Calculated properties

Calculations on the O atom (of those within 4 Å) whose 1s level changes most at interstitial H (charge -1) in amorphous In-Ga-O with In:Ga = 1:2 with HSE06 ΔSCF on r2SCAN geometries (remark: not checked against measurements; a learned potential made the glass; some sites include a lasting rearrangement of the glass; most sites probably have a lower form) yield a 1σ spread of the O 1s core-level binding-energy shift over 32 sites of 0.53 eV.